Computed values

Crystal & Space group & System & Functional & Remark & Δγ per 1% of sites (dilute random solution estimate) [mJ/m²] \\
\hline
Ru & P6$_{3}$/mmc, hexagonal & Se_Ru at the (0001) I2 stacking fault & r2SCAN & this method missed its lab check; the reference site may not be converged & -49.8 \\
Al & Fm$\bar{3}$m, cubic & substitutional W solute on the Al site at a coherent (111) twin boundary & r²SCAN (VASP) & this method missed its lab check; the reference site may not be converged & 9.9 \\
Cu & Fm-3m & Cr on Cu's site at the intrinsic stacking fault on (111) & r2SCAN & this method missed its lab check & -1.2 \\
Au & Fm$\bar{3}$m, cubic & Au-site Ti at the (111) ISF & r2SCAN & this method missed its lab check & 4.4 \\
Ir & Fm$\bar{3}$m, cubic & substitutional Bi solute on the Ir site at a coherent (111) twin boundary & r2SCAN & this method missed its lab check & -6.2 \\
Pt & Fm$\bar{3}$m, cubic & Pt-site Ge at the (111) ISF & r2SCAN & this method missed its lab check; a lower structure may be missing; may be too low, as whole planes slid & -41.6 \\
Rh & Fm$\bar{3}$m, cubic & Rh-site Ag at the (111) ISF & r2SCAN & this method missed its lab check & -6.0 \\